Computed values

Q: What does HSE06 give for Cs2Rb4Au6SbAs3 in Pm (remark: doubtful: it includes the strain energy of another functional's geometry)?
A: The energy of mixing ΔE_mix (reference states: CsRb₂Au₃Sb₂ and CsRb₂Au₃As₂, both in space group R3̄m) is 1.491 meV per atom.